Calculated properties

Compound & Symmetry & System & Method & Remark & Result \\
\hline
Si(001)-(2×1), bare except at the reaction site & - & reaction CH3* + H* → CH4(g) (recombinative desorption) at neighbouring atoms of two dimers in one row (Si-CH3 and Si-H), lateral cell area of 2.36 nm² & transition-state theory on r2SCAN+rVV10 & this method missed its lab check on barriers & log10[k(400 °C)/s⁻¹] -7.9; log10[k(600 °C)/s⁻¹] -3.1; log10[k(800 °C)/s⁻¹] -0.1; log10[k(1000 °C)/s⁻¹] 2.0 \\
tetragonal molybdenum disilicide & I4/mmm, No. 139 & isolated [100] nanowire with a diameter of 0.8 nm, made, 12 atoms per unit cell, composition Mo$_4$Si$_8$, T = 300 K, transport along the wire axis, projected onto atomic spheres & r2SCAN meta-GGA & another spin state competes & relative contribution of under-coordinated atoms to the ballistic conductance 98.0 % \\
bare W(110) slab & - & reaction HfCl4 → HfCl3* + Cl* at a full inhibitor layer of dichlorodimethylsilane (bound by SiMe2Cl2 → SiC2H6* + 2 Cl*; 2.0 per nm²), less one molecule per cell,, slab cell with a surface area of 1.48 nm² & optB88-vdW//r2SCAN+rVV10 & not checked against measurements; the inhibitors move aside, over an unknown barrier & ΔE$_{rxn}$ (separated reactants → adsorbed products) -2.47 eV \\
amorphous In$_2$O$_3$ (a-In$_2$O$_3$) & - & In atom (bonded to 6 O; 3.88 Å from the defect) at interstitial H (charge +1; as a hydroxyl; nearest metals In at 2.5 Å, In at 2.6 Å, In at 2.9 Å, In at 3.1 Å and In at 3.3 Å) & LAK on r2SCAN geometries & such values missed their lab check, which had only other elements; a learned potential made the glass; the structure isn't a minimum in HSE06 & QCC C_Q for In-115 -110 MHz \\